According to Boltzmann equation in r2SCAN+U, with Ca's mass set to 137.3, CaCuO6Pt2 in #65 (temperature: 300, mass of: Ca, mass: 137.3) has a mean width of the phonons, as a share of their frequency, at 300 K by the Boltzmann equation in r2SCAN+U, with one element's mass changed of 0.60 %, a share of the lattice thermal conductivity that is tunnelling between modes at 300 K by the Boltzmann equation in r2SCAN+U, with one element's mass changed of 1.00 %, a share of the heat-carrying phonons' scattering that is by four-phonon collisions at 300 K by the Boltzmann equation in r2SCAN+U, with one element's mass changed of 7.0 % and a free path beyond which half of the heat is carried at 300 K by the Boltzmann equation in r2SCAN+U, with one element's mass changed of 143.0 nm.
According to Boltzmann equation in r2SCAN+U, with Mn's mass set to 24.3, Mg2MnF6 in P-31m (temperature: 300, mass of: Mn, mass: 24.3) has a mean width of the phonons, as a share of their frequency, at 300 K by the Boltzmann equation in r2SCAN+U, with one element's mass changed of 1.53 %, a share of the lattice thermal conductivity that is tunnelling between modes at 300 K by the Boltzmann equation in r2SCAN+U, with one element's mass changed of 5.60 %, a share of the heat-carrying phonons' scattering that is by four-phonon collisions at 300 K by the Boltzmann equation in r2SCAN+U, with one element's mass changed of 7.2 % and a free path beyond which half of the heat is carried at 300 K by the Boltzmann equation in r2SCAN+U, with one element's mass changed of 13.6 nm.